{"formula": "clean monoclinic HfO2(-111) surface", "case": "etch step *HfF + HF(g) → *HfF-F + H (on 1 O), where F is shared with Hf (HF splitting its H-F bond; once the site has reacted with 1 HF), 1.31 nm² cell", "xc": "RPBE//r²SCAN+rVV10", "remark": "not checked against measurements; a higher saddle may lie on the way; the saddle covers only a later part of the step", "reaction barrier with respect to the path's starting point [eV]": 0.16, "ΔETS (relative to the separated reactants) [eV]": -0.73}
{"formula": "α-SiO2 (cristobalite) (101) functionalized with 4.9 NH2 groups per nm²", "case": "etch step (*O)2Si(OH)2 + H2O(g) → (*O)Si(OH)3 + *OH (H2O breaking the Si-O back bond; once the site has reacted with 1 H2O), 1.63 nm² cell", "xc": "HSE06-D3(BJ)//r²SCAN+rVV10", "remark": "r2SCAN+rVV10 missed its lab check on barriers; the surface is metastable, as it has a lower form", "activation energy from the adsorbed state [eV]": 1.57, "ΔETS vs. isolated reactants [eV]": 1.07, "reverse barrier height [eV]": 0.93}
{"formula": "H-terminated Ge(111) (one H per surface Ge atom)", "case": "etch step (*Ge)2GeF2 + HF(g) + HF(g) → (*Ge)GeF3 + *GeH + HF(g) (HF breaking the Ge-Ge back bond, with a second HF as the proton's relay; once the site has reacted with 1 HF), 1.25 nm² cell", "xc": "r²SCAN+rVV10", "remark": "this method missed its lab check on barriers; a lower path may exist", "activation energy from the adsorbed state [eV]": 2.34, "ΔETS vs. isolated reactants [eV]": 1.34, "reverse barrier from the adsorbed products [eV]": 1.79}
{"formula": "clean ZnO(10-10) (wurtzite)", "case": "reaction Zr(NMe2)4 → Zr(NMe2)3* + NMe2* (dissociative adsorption), 1.34 nm² cell", "xc": "HSE06-D3(BJ)//r²SCAN+rVV10", "remark": "r2SCAN+rVV10 missed its lab check on barriers; a higher saddle may lie on the way; crowded by its periodic images; the saddle covers only a later part of the step", "activation energy from the adsorbed state [eV]": 0.13, "energy of the transition state above the separated reactants [eV]": -3.85}
{"formula": "hydroxylated anatase TiO2(001) with 4.7 terminal OH/nm²", "case": "reaction O-H* + GaMe3 → O-GaMe2* + CH4 (first ligand exchange), 1.28 nm² cell", "xc": "ωB97M-V//r²SCAN+rVV10", "remark": "r2SCAN+rVV10 missed its lab check on barriers", "activation energy from the adsorbed state [eV]": 0.75, "energy of the transition state above the separated reactants [eV]": -0.16, "reverse barrier from the adsorbed products [eV]": 1.56}
{"formula": "β-phase Si3N4 (0001) surface functionalized with NH2 at 6.0 groups/nm² and NH at 6.0 groups/nm²", "case": "etch step (*N)2(*NH)SiCl + HCl(g) → (*N)(*NH)SiCl2 + *NH (HCl breaking the Si-N back bond (to *N)), 1.50 nm² cell", "xc": "HSE06-D3(BJ)//r²SCAN+rVV10 with a ωB97M-V cluster correction", "remark": "r2SCAN+rVV10 missed its lab check on barriers; a higher saddle may lie on the way; a proton is already shared or passed in the adsorbed state; the saddle covers only part of the step", "activation energy from the adsorbed state [eV]": 3.14}
{"formula": "amorphous GeSe2", "case": "reaction Ge-Se + HF → Ge-F + H-Se of one molecule with one Ge-Se bond, at the bond with the lowest transition state found", "xc": "r²SCAN on r²SCAN+rVV10 geometries", "remark": "barely checked against measurements; a learned potential made the glass; probably about 0.2 eV too low, to judge by coupled cluster on molecules", "ΔE‡ relative to the molecule's lowest minimum beside the bond [eV]": 0.50}
{"formula": "otherwise clean pseudomorphic Si0.5Ge0.5(001)-2×1 on Si (−2.0% in-plane strain)", "case": "reaction BCl* → B* + Cl* (decomposition of an adsorbed fragment; the group's Cl moves to a surface Si atom that is two bonds from its site) bridging the two atoms of one dimer (Si and Si), 2.36 nm² cell", "xc": "HSE06-D3(BJ)//r²SCAN+rVV10", "remark": "r2SCAN+rVV10 missed its lab check on barriers; may be too high, as neighbouring dimers tilt alike at a saddle; one random arrangement of the alloy", "E_act [eV]": 1.15, "activation energy of the reverse reaction [eV]": 0.68}
{"formula": "AlN(10-10), with one OH on each top Al and one H on each top N", "case": "etch step *Al + *NH2 + HCl(g) → *Al-Cl + NH3(g) (HCl turning NH2 into NH3; once the site has reacted with 1 HCl), 0.93 nm² cell", "xc": "RPBE//r²SCAN+rVV10", "remark": "not checked against measurements; a barrierless path may exist; includes the relief of any strain from the step before; the path doesn't form the gaseous product; the surface is metastable, as it has a lower form", "activation energy from the adsorbed state [eV]": 3.30, "ΔETS vs. isolated reactants [eV]": 3.29}
{"formula": "hydroxyl-covered α-Al2O3(0001) surface bearing 15.3 bridging OH groups nm⁻²", "case": "reaction O-H* + [Cu(iPr-amd)]2 → O-Cu2(iPr-amd)* + HiPr-amd (first ligand exchange; iPr-amd = N,N'-diisopropylacetamidinato), 1.37 nm² cell", "xc": "ωB97M-V//r²SCAN+rVV10", "remark": "r2SCAN+rVV10 missed its lab check on barriers", "activation energy from the adsorbed state [eV]": 1.51, "energy of the transition state above the separated reactants [eV]": -0.38, "reverse barrier from the adsorbed products [eV]": 0.40, "maximum uphill energy along the full pathway through desorption, from any state to any later one [eV]": 1.85}
{"formula": "hydroxylated m-ZrO2(-111) with 4.5 bridging OH per nm²", "case": "reaction O-H* + Zr(MeCp)2Me(OMe) → O-Zr(MeCp)2Me* + MeOH (first ligand exchange), 1.33 nm² cell", "xc": "RPBE//r²SCAN+rVV10", "remark": "r2SCAN+rVV10 missed its lab check on barriers; a higher saddle may lie on the way", "activation energy from the adsorbed state [eV]": 0.46, "ΔETS (vs. separated reactants) [eV]": 1.48, "reverse barrier from the adsorbed products [eV]": 0.20, "maximum rise in energy from any state to a later one on the full reaction and desorption profile [eV]": 1.48}
{"formula": "Ta(110) with 0.8 Cl per nm² on its terrace", "case": "etch step *TaCl2 + *Cl → TaCl3(g) (the Ta is an adatom, and takes Cl from the terrace), 1.23 nm² cell", "xc": "rev-vdW-DF2//r²SCAN+rVV10", "remark": "not checked against measurements; a higher saddle may lie on the way; the saddle may be that of another motion", "E_act [eV]": 0.72, "effective activation energy Ea,eff (largest uphill climb from any state to a later one, desorption included) [eV]": 5.31}
{"formula": "bare GeO2 rutile (110)", "case": "etch step ClF3(g) → ClF2 (on 1 O) + F (on 1 Ge) (ClF3 breaking its Cl-F bond), 1.07 nm² cell", "xc": "r²SCAN+rVV10", "remark": "not checked against measurements; no saddle was found; sensitive to the slab's thickness; the barrier from the intact adsorbed state is unknown", "activation barrier with respect to the path's initial configuration [eV]": 0.00}
{"formula": "(0001) surface of GaN with an Cl : top-Ga ratio of 3 : 4", "case": "etch step *GaCl2 + *N + HF(g) + HF(g) → *GaCl2-F + *N-H + HF(g), where F is shared with Ga and Ga (HF splitting its H-F bond over GaCl2 and N, with a second HF as the proton's relay), 1.05 nm² cell", "xc": "RPBE//r²SCAN+rVV10", "remark": "not checked against measurements; a higher saddle may lie on the way; other bonds change too; the polar slab has an unscreened field; the saddle covers only a later part of the step", "activation energy from the adsorbed state [eV]": 1.96, "ΔETS (relative to the separated reactants) [eV]": 2.25, "effective activation energy Ea,eff (largest uphill climb from any state to a later one, desorption included) [eV]": 2.25}
{"formula": "Si(110), with one H on each top Si atom", "case": "etch step (*Si)Si(OH)3 + H2O2(g) → *Si(OH) + Si(OH)4(g) (H2O2 breaking the last Si-Si back bond; once the site has reacted with 2 H2O), 1.25 nm² cell", "xc": "HSE06-D3(BJ)//r²SCAN+rVV10 with a CCSD(T) cluster correction", "remark": "r2SCAN+rVV10 missed its lab check on barriers; a lower path may exist", "activation energy from the adsorbed state [eV]": 1.29, "ΔETS vs. isolated reactants [eV]": 0.79}
{"formula": "amorphous TiSi2O6 network", "case": "reaction Ti-O + NH3 → Ti-NH2 + H-O of one molecule with one Ti-O bond, at one 2.18 Å bond picked for a low product, with the attacked Ti bonded to 6 O, and the leaving O to 3 Ti at angles of 92° and 98° to the bond", "xc": "rev-vdW-DF2 on r²SCAN+rVV10 geometries", "remark": "barely checked against measurements; a learned potential made the glass; other bonds change too; probably about 0.2 eV too low, to judge by coupled cluster on molecules; the search is unsure in glasses with a metal; includes the molecule's move from another atom, where it may react more easily", "ΔE‡ relative to the molecule's lowest minimum beside the bond [eV]": 1.13}